Simulation summary

We ran rev-vdW-DF2//r²SCAN+rVV10 on the reaction Ru(tmm)(CO)3 → Ru(tmm)(CO)2* + CO (Ru(tmm)(CO)3 = tricarbonyl(trimethylenemethane)ruthenium) at a full inhibitor layer of trimethoxy(propyl)silane (bound by Si(nPr)(OMe)3 + H* → SiC5H13O2* + CH4O; 2.8 per nm²), less one molecule per cell, on amorphous SiO$_{2}$ film surface with an areal OH density of 4.1/nm² (1.45 nm² periodic slab model) (remark: not checked against measurements; an unconfirmed saddle; one patch of a glass that a learned potential made; the slab has a lower form) and found that its ΔE‡ relative to the separated reactants is 1.22 eV, its energy barrier with respect to the adsorbed state is 1.99 eV and its E$_{TS}$(inhibited) − E$_{TS}$(uninhibited), each at its best site is 0.13 eV.
We ran r²SCAN on r²SCAN+rVV10 geometries on the reaction Si-O + H2O → Si-OH + H-O of one molecule with one Si-O bond in amorphous phase of Si$_{4}$O$_{5}$N$_{2}$ (one bond chosen as representative, 1.61 Å long, coordination 3 O + 1 N at the attacked Si and 2 Si at the leaving O, angle at that O 149°) (remark: barely checked against measurements; a learned potential made the glass; probably about 0.2 eV too low, to judge by coupled cluster on molecules) and found that its energy of the activated complex relative to the free gas and the bare glass is 2.06 eV and its activation energy E$_{a}$ from the lowest-energy pre-reaction state at the bond is 2.01 eV.
We ran rev-vdW-DF2 on r²SCAN+rVV10 geometries on the reaction Si-N + NH3 → Si-NH2 + H-N of one molecule with one Si-N bond in Si$_{52}$N$_{56}$H$_{16}$ model of Si-rich a-SiN:H with 13% hydrogen content (at one 1.83 Å bond picked for a low product, with the attacked Si bonded to 3 N and 1 Si, and the leaving N to 3 Si at angles of 114° and 125° to the bond) (remark: barely checked against measurements; the glass is a bond-switching model; probably about 0.2 eV too low, to judge by coupled cluster on molecules) and found that its energy of the activated complex relative to the free gas and the bare glass is 0.80 eV and its activation energy E$_{a}$ from the lowest-energy pre-reaction state at the bond is 1.31 eV.
When the reaction [C2H5O]* + Ru(dmbd)(CO)3 → [C2H5O]Ru(dmbd)(CO)2* + CO (Ru(dmbd)(CO)3 = tricarbonyl(2,3-dimethylbutadiene)ruthenium) at a full inhibitor layer of ethanol (bound by EtOH → C2H5O* + ½ H2; 5.7 per nm²), less one molecule per cell, on clean Ru(0001) surface (1.57 nm² periodic slab model) is calculated with optB88-vdW//r²SCAN+rVV10 (remark: not checked against measurements; the top may be a constrained point on the way into the layer), the ΔE‡ relative to the separated reactants is 0.61 eV.
When the reaction HfCl4 → HfCl3* + Cl* at a full inhibitor layer of butanethiol (bound by BuSH → C4H9S* + ½ H2; 6.1 per nm²), less one molecule per cell, on bare Co(0001) (1.47 nm² cell) is calculated with optB88-vdW//r²SCAN+rVV10 (remark: not checked against measurements; from a constrained structure, not a true saddle; the top may be a constrained point on the way into the layer), the ΔE‡ relative to the separated reactants is 0.46 eV and the E$_{TS}$(inhibited) − E$_{TS}$(uninhibited), each at its best site is 2.21 eV.
When the reaction Mo(cht)(CO)3 → Mo(cht)(CO)2* + CO* (Mo(cht)(CO)3 = tricarbonyl(cycloheptatriene)molybdenum) at a full inhibitor layer of 3-hexyne (bound by hexyne → C6H9* + ½ H2; 3.4 per nm²), less one molecule per cell, on bare W(110) (1.48 nm² cell) is calculated with rev-vdW-DF2//r²SCAN+rVV10 (remark: not checked against measurements; from a constrained structure, not a true saddle; the top may be a constrained point on the way into the layer), the ΔE‡ relative to the separated reactants is -0.01 eV and the E$_{TS}$(inhibited) − E$_{TS}$(uninhibited), each at its best site is 5.21 eV.
We ran optB88-vdW//r²SCAN+rVV10 on the reaction O-H* + MoF6 → O-MoF5* + HF on Cu2O(100) with 5.6 bridging OH per nm² (a model of copper's native oxide) (1.43 nm² cell) (remark: r2SCAN+rVV10 missed its lab check on barriers; a spin crossing wasn't calculated) and found that its ΔE‡ relative to the separated reactants is -0.68 eV.
We ran optB88-vdW//r²SCAN+rVV10 on the reaction Mo(C6H6)* + H2 → Mo(H2)* + C6H6 (with the co-reactant's H-H bond parted) on amorphous Si3N4 with 4.3 NH2 and 4.3 NH per nm², carrying the product of Mo(C6H6)2 → Mo(C6H6)* + C6H6 (1.16 nm² periodic slab model) (remark: not checked against measurements; a higher saddle may lie on the way; a lower path may exist; a structure isn't fully relaxed; its edge-sharing tetrahedra may be unusually reactive; its electronic state is in doubt; one patch of a glass that a learned potential made; the precursor's own reaction is doubtful; the products lie above the transition state; the saddle may be that of another motion; the slab has a lower form) and found that its ΔE‡ relative to the separated reactants is 1.85 eV.
When the reaction Si-C + H2 → Si-H + H-C of one molecule with one Si-C bond in CH$_{2}$-bridged OSG (SiCOH) with CH$_{2}$ at 25% of the bridging sites (modeled as Si$_{32}$C$_{16}$O$_{48}$H$_{32}$) (at one 1.86 Å Si–C linkage selected for a low-energy saddle point, target Si bonded to 1 O and 3 C, leaving C to 2 H and 2 Si, with Si–C–X angles of 99°, 107° and 132°) is calculated with r²SCAN+rVV10 (remark: barely checked against measurements; the glass is a bond-switching model; other bonds change too; probably about 0.2 eV too low, to judge by coupled cluster on molecules), the energy of the activated complex relative to the free gas and the bare glass is 2.67 eV and the activation energy E$_{a}$ from the lowest-energy pre-reaction state at the bond is 2.68 eV.
We ran r²SCAN+rVV10 on the reaction O-[C2H5]* + MoCl5 → O-MoCl4* + [C2H5]Cl at a full inhibitor layer of iodoethane (bound by EtI + H* → C2H5* + HI; 4.5 per nm²) on amorphous Al$_{2}$O$_{3}$ film surface with an areal OH density of 7.2/nm² (1.11 nm² periodic slab model) (remark: not checked against measurements; from a constrained structure, not a true saddle; one patch of a glass that a learned potential made; the slab has a lower form) and found that its ΔE‡ relative to the separated reactants is 1.61 eV and its energy barrier with respect to the adsorbed state is 2.90 eV.
When the reaction MoCp2H2 → MoH2(C5H5)* + C5H5* (MoCp2H2 = bis(cyclopentadienyl)dihydridomolybdenum) at a full inhibitor layer of acetylacetone (enol) (bound by Hacac → C5H7O2* + ½ H2; 3.4 per nm²), less one molecule per cell, on bare TiN(100) (1.78 nm² cell) is calculated with r²SCAN+rVV10 (remark: not checked against measurements; a structure isn't fully relaxed; from a constrained structure, not a true saddle; its electronic state is in doubt), the ΔE‡ relative to the separated reactants is 3.32 eV, the energy barrier with respect to the adsorbed state is 3.85 eV and the E$_{TS}$(inhibited) − E$_{TS}$(uninhibited), each at its best site is 5.39 eV.
We ran rev-vdW-DF2//r²SCAN+rVV10 on the reaction O-H* + Hf(MeCp)2Me2 → O-Hf(MeCp)2Me* + CH4 (Hf(MeCp)2Me2 = dimethylbis(methylcyclopentadienyl)hafnium) at a full inhibitor layer of bis(dimethylamino)dimethylsilane (bound by SiMe2(NMe2)2 + H* → SiC4H12N* + C2H7N; 1.7 per nm²) on amorphous HfO$_{2}$ film surface with an areal OH density of 6.7/nm² (1.19 nm² periodic slab model) (remark: not checked against measurements; one patch of a glass that a learned potential made) and found that its ΔE‡ relative to the separated reactants is 1.31 eV, its E$_{TS}$(inhibited) − E$_{TS}$(uninhibited), each at its best site is 1.59 eV, its reaction energy to the adsorbed products, relative to the separated reactants is -1.20 eV and its reaction energy including product desorption, relative to the separated reactants is -0.99 eV.
When the reaction O-[C4H12NSi]* + Hf(NMe2)4 → O-Hf(NMe2)3* + [C4H12NSi]NMe2 (Hf(NMe2)4 = tetrakis(dimethylamido)hafnium) at a full inhibitor layer of bis(dimethylamino)dimethylsilane (bound by SiMe2(NMe2)2 + H* → SiC4H12N* + C2H7N; 3.1 per nm²), less one molecule per cell, on amorphous Ta$_{2}$O$_{5}$ film surface with an areal OH density of 4.7/nm² (1.27 nm² periodic slab model) is calculated with r²SCAN+rVV10 (remark: not checked against measurements; from a constrained structure, not a true saddle; one patch of a glass that a learned potential made; other bonds change too; the slab has a lower form; the true top may be higher), the ΔE‡ relative to the separated reactants is 0.35 eV and the energy barrier with respect to the adsorbed state is 1.30 eV.
When the reaction SiH2I2 → SiHI2* + H* at a full inhibitor layer of aniline (bound by aniline → C6H6N* + ½ H2; 5.4 per nm²), less one molecule per cell, on bare Cu(111) (1.48 nm² cell) is calculated with rev-vdW-DF2//r²SCAN+rVV10 (remark: not checked against measurements; the top may be a constrained point on the way into the layer), the ΔE‡ relative to the separated reactants is 0.30 eV and the E$_{TS}$(inhibited) − E$_{TS}$(uninhibited), each at its best site is 1.07 eV.
We ran PBE0-D3(BJ) on r²SCAN+rVV10 geometries on the reaction Si-C + H2 → Si-H + H-C of one molecule with one Si-C bond in a-SiCN:H with 39 at.% H (modeled as Si$_{36}$N$_{22}$C$_{28}$H$_{54}$) (3-bond average, typical sites) (remark: barely checked against measurements; the glass is a bond-switching model; probably about 0.2 eV too low, to judge by coupled cluster on molecules) and found that its energy of the activated complex relative to the free gas and the bare glass is 3.22 eV and its activation energy E$_{a}$ from the lowest-energy pre-reaction state at the bond is 3.30 eV.
When the reaction In-O + H2O → In-OH + H-O of one molecule with one In-O bond in amorphous phase of InGaZnO$_{4}$ (lowest value found among bonds of this type) is calculated with PBE0-D3(BJ) on r²SCAN+rVV10 geometries (remark: barely checked against measurements; a learned potential made the glass; probably about 0.2 eV too low, to judge by coupled cluster on molecules; the search is unsure in glasses with a metal; the molecule may have easier ways to react; the attacked bond doesn't fully break), the energy of the activated complex relative to the free gas and the bare glass is -0.08 eV.
We ran rev-vdW-DF2//r²SCAN+rVV10 on the reaction O-[C6H11]* + Ru(EtCp)2 → O-Ru(EtCp)* + [C6H11]EtCp (Ru(EtCp)2 = bis(ethylcyclopentadienyl)ruthenium) at a full inhibitor layer of 3-hexyne (bound by hexyne + H* → C6H11*; 2.7 per nm²) on amorphous TiO$_{2}$ film surface with an areal OH density of 4.1/nm² (1.46 nm² periodic slab model) (remark: not checked against measurements; a higher saddle may lie on the way; an unconfirmed saddle; one patch of a glass that a learned potential made) and found that its ΔE‡ relative to the separated reactants is 2.50 eV and its energy barrier with respect to the adsorbed state is 3.08 eV.
We ran PBE0-D3(BJ) on r²SCAN+rVV10 geometries on the reaction Si-H + HF → Si-F + H2 of one molecule with one Si-H bond in hydrogenated amorphous silicon carbide (SiC:H) with 42% H (modelled as Si40C44H60) (lowest found in a search over such bonds) (remark: barely checked against measurements; the glass is a bond-switching model; probably about 0.2 eV too low, to judge by coupled cluster on molecules) and found that its energy of the activated complex relative to the free gas and the bare glass is 0.95 eV.
We ran optB88-vdW//r²SCAN+rVV10 on the reaction Si-H* + RuO4 → Si-(RuO4·H)* on Si(100)-(2×1), with one H on each dimer atom (1.18 nm² cell) (remark: r2SCAN+rVV10 missed its lab check on barriers; a lower path may exist) and found that its ΔE‡ relative to the separated reactants is -0.33 eV.
When the reaction Si-O + H2O → Si-OH + H-O of one molecule with one Si-O bond in organosilicate glass (SiCOH) with two methyl groups to three Si (modelled as Si27C18O45H54) (lowest found in a search over such bonds) is calculated with r²SCAN on r²SCAN+rVV10 geometries (remark: barely checked against measurements; the glass is a bond-switching model; probably about 0.2 eV too low, to judge by coupled cluster on molecules), the energy of the activated complex relative to the free gas and the bare glass is 1.02 eV.
When the reaction Si-O + HCl → Si-Cl + H-O of one molecule with one Si-O bond in FSG (SiOF) with 7 at.% F (modeled as Si$_{36}$F$_{8}$O$_{68}$) (breaking one 1.62 Å bond, chosen for its low saddle-point energy, between an attacked Si with 4 O ligands and a leaving O linking 2 Si at an angle of 131°) is calculated with rev-vdW-DF2 on r²SCAN+rVV10 geometries (remark: barely checked against measurements; the glass is a bond-switching model; probably about 0.2 eV too low, to judge by coupled cluster on molecules; leaves out any barrier to the bond's final parting; a higher saddle may lie on the way), the energy of the activated complex relative to the free gas and the bare glass is 0.85 eV and the activation energy E$_{a}$ from the lowest-energy pre-reaction state at the bond is 1.14 eV.
When the reaction O-H* + HfCp(OMe)3 → O-Hf(OMe)3* + CpH (HfCp(OMe)3 = (cyclopentadienyl)trimethoxohafnium) on hydroxylated monoclinic ZrO2(-111), with 4.5 bridging OH per nm² (1.33 nm² cell) is calculated with HSE06-D3(BJ)//r²SCAN+rVV10 (remark: r2SCAN+rVV10 missed its lab check on barriers), the ΔE‡ relative to the separated reactants is -2.91 eV.
We ran r²SCAN on r²SCAN+rVV10 geometries on the reaction Si-O + H2 → Si-H + H-O of one molecule with one Si-O bond in H-free amorphous silicon oxycarbide with 9 at.% C (Si$_{42}$C$_{10}$O$_{64}$ model) (one site selected for low final-state energy, d(Si–O) = 1.68 Å, ∠Si–O–Si = 125°, attacked Si with 3 O and 1 C neighbors, leaving O with 2 Si) (remark: barely checked against measurements; the glass is a bond-switching model; probably about 0.2 eV too low, to judge by coupled cluster on molecules) and found that its energy of the activated complex relative to the free gas and the bare glass is 1.54 eV and its activation energy E$_{a}$ from the lowest-energy pre-reaction state at the bond is 1.58 eV.
When the reaction Hf(NMe2)4 → C8H23HfN4* + H* (by C-H scission; Hf(NMe2)4 = tetrakis(dimethylamido)hafnium) at a full inhibitor layer of trimethoxy(propyl)silane (bound by Si(nPr)(OMe)3 → SiC6H15O3* + ½ H2; 1.8 per nm²) on clean Pt(111) surface (1.67 nm² periodic slab model) is calculated with r²SCAN+rVV10 (remark: not checked against measurements), the ΔE‡ relative to the separated reactants is -0.26 eV, the energy barrier with respect to the adsorbed state is 0.70 eV, the E$_{TS}$(inhibited) − E$_{TS}$(uninhibited), each at its best site is 3.26 eV and the reaction energy to the adsorbed products, relative to the separated reactants is -1.25 eV.